Calculated properties

crystal  symmetry  case  method  remark  result
hydrogenated amorphous carbon (a-C:H, 36 at.% H, C96H54 cell)  -  reaction C=C + HCl → C(Cl)-CH of one molecule with one C=C bond, at one 1.34 Å bond picked for a low transition state, with the attacked C bonded to 3 C, and the double bond's other C to 1 H and 2 C at angles of 119° and 126° to the bond  r2SCAN+rVV10  this method missed its lab check on reaction energies; the glass is a bond-switching model  reaction energy (from the free gas and the empty glass, negative if favourable) -0.57 eV
monoclinic HfO2  P21/c  interstitial W, net spin 0 μB at charge +2 and 1 μB at charge +1  DFT (r2SCAN)  such values missed their lab check  relaxation energy (charge +2, from the geometry of charge +1) 1.23 eV; Huang Rhys factor (charge +2, from the geometry of charge +1) 48; effective phonon energy (charge +2, along the +2/+1 configuration coordinate) 21 meV; relaxation energy (charge +1, from the geometry of charge +2) 1.28 eV; Huang Rhys factor (charge +1, from the geometry of charge +2) 60; effective phonon energy (charge +1, along the +2/+1 configuration coordinate) 18 meV
monoclinic zirconium(IV) oxide  -  Mg_Zr–Si_Zr, charge -2, C1 symmetry, local vibrational mode: the 2nd highest of 3, mainly a stretch of O-Si  DFT (r2SCAN)  the structure may be metastable in r2SCAN  share of the mode's kinetic energy (on an O 1.64 Å from the defect's Si) 0.62; share of the mode's kinetic energy (on the defect's Si) 0.27; share of the mode's kinetic energy (on an O 1.65 Å from the defect's Si) 0.02
Nb_Ni defect at a site 1.7 Å under the (100) surface of ferromagnetically ordered Ni  -  -  r2SCAN+rVV10 on rescaled rev-vdW-DF2 geometries  the same calculation in rev-vdW-DF2 missed its lab check on pure metals  substitution energy (Nb taken from solid Nb, Ni returned to ferromagnetic solid Ni) -0.54 eV; segregation energy (from the like site 5.2 Å deep, negative if this site is favored) -0.18 eV
otherwise H-covered Ge(001)-2×1  -  reaction Si(SiH3)4(g) → Si(SiH3)3* + SiH3* (dissociative adsorption) at the two atoms of one dimer (bare Ge and bare Ge), 2.56 nm² cell  rev-vdW-DF2//r2SCAN+rVV10  not checked against measurements  adsorption energy before reaction (negative if bound) -0.59 eV; reaction energy (from the separated reactants to the product) -1.88 eV
the reaction Ni(CH2CHCH2)2* → Ni(CH2CHCH2)(CH2CCH2)* + H* on Si-terminated NiSi2(111) precovered with 15.6 Ni per nm²  -  1.15 nm² cell  harmonic transition-state theory on RPBE//rev-vdW-DF2  an adsorbed state may be short-lived; may be too fast, as any rise to the separated fragments isn't counted  log10 of the forward rate constant in s⁻¹ (200 °C) 3.3; log10 of the forward rate constant in s⁻¹ (300 °C) 4.9; log10 of the forward rate constant in s⁻¹ (400 °C) 6.1
wurtzite AlN  P63mc  Ir on Al's site, charge -2, spin 1, about C3v symmetry, nucleus: Ir with 4 N at 2.03 to 2.25 Å, part of the defect and with the most spin  PBEsol on HSE06 geometries  transition-metal guests' couplings missed their lab check; much of the isotropic part may be the PAW potential's error; the PAW potential made test molecules' isotropic parts too large; the orbital term is left out, and may be large; the isotropic part lacks core polarization  isotropic ¹⁹³Ir hyperfine coupling a -26.6 MHz
dissociation of adsorbed SiH4 into adsorbed SiH3 and H on the Nb-covered, Si-terminated NbSi2(10-12) surface (16.9 Nb nm⁻²)  -  surface cell area 1.53 nm²  r2SCAN+rVV10//rev-vdW-DF2  the same calculation in rev-vdW-DF2 missed its lab check on clean surfaces' barriers; the surface itself rearranges; counts from the reactant's rearranged layer; the layer is metastable; the clean surface's value is doubtful  energy of the transition state less that on the clean surface, both relative to the gas -1.67 eV
the aqueous reaction HF + SiF3(PH2) → SiF4 + PH3  -  undissociated molecules at 1 mol/L in pure water, no explicit solvent  r2SCAN-D4/SMD//B3LYP-D4  checked against only a few measurements; the continuum hydrates HF too weakly  Gibbs energy of reaction at 25 °C -105.2 kJ/mol
the reaction Ru(EtCp)(dmpd)* → Ru(EtCp)* + dmpd* on Ru(0001) precovered with 7.5 CO per nm²  -  1.59 nm² cell, dmpd: 2,4-dimethylpentadienyl  RPBE//rev-vdW-DF2  the barrier may be too high, as the path starts above the reactants' lowest state; DFT didn't follow the whole path; the reactant is unbound in this method, so this means little  activation barrier from the adsorbed reactant 1.96 eV
molybdenum hemicarbide (Mo2C)  Pbcn  Bi_Mo center  DFT (r2SCAN)  not checked against measurements  solution energy (against bulk Bi and bulk Mo) 5.42 eV
the gas-phase reaction YCl3(py) → YCl3 + pyridine  -  py: pyridine  a collision-limit estimate on ωB97M(2)//PBE0-D3(BJ)  not checked against measurements  log10 of an upper bound on the high-pressure rate constant in s⁻¹ (200 °C) 0.2